Simulation summary

Calculations on RbTeO3 (I4mm) (gap: G0W0) with G0W0 from r²SCAN yield a calculated least direct gap by G0W0, before the exciton of 3.00 eV.
Calculations on ZnTc2O8 (P-3) with derived from G0W0 from r²SCAN yield a calculated least direct gap by G0W0, before the exciton of 5.51 eV.
With G0W0 from r²SCAN, we obtain for Na4SnP6O18 (P1) (gap: G0W0) a calculated least direct gap by G0W0, before the exciton of 7.40 eV.
With G0W0 from r²SCAN, we obtain for tetragonal yttrium pyrogermanate a calculated least direct gap by G0W0, before the exciton of 6.74 eV.
With G0W0 from r²SCAN, we obtain for Ba2SbF7 (P21/c) (gap: G0W0) a calculated least direct gap by G0W0, before the exciton of 7.46 eV.
With G0W0 from r²SCAN, we obtain for Dy4Mg2ZrGeO12 (P-1) (gap: G0W0) (remark: 4f levels left out) a calculated least direct gap by G0W0, before the exciton of 7.12 eV.
With G0W0 from r²SCAN, we obtain for SrO2 (strontium peroxide) (C2/c) (gap: G0W0) a calculated least direct gap by G0W0, before the exciton of 6.70 eV.
With G0W0 from r²SCAN, we obtain for Li2Sn(OH)6·2H2O (P2_1/c) a calculated least direct gap by G0W0, before the exciton of 7.95 eV.
With G0W0 from r²SCAN, we obtain for Ti(TeO3)2 (P21/c) (gap: G0W0) a calculated least direct gap by G0W0, before the exciton of 5.25 eV.
Calculations on paraelectric LiNbO3 (R-3c) with G0W0 from r²SCAN yield a calculated least direct gap by G0W0, before the exciton of 4.26 eV.
Calculations on pyrochlore scandium disilicate (Fd-3m) (gap: G0W0) with G0W0 from r²SCAN yield a calculated least direct gap by G0W0, before the exciton of 6.87 eV.
Calculations on MgBr2·6H2O (C2/m) (gap: G0W0) with G0W0 from r²SCAN yield a calculated least direct gap by G0W0, before the exciton of 7.58 eV.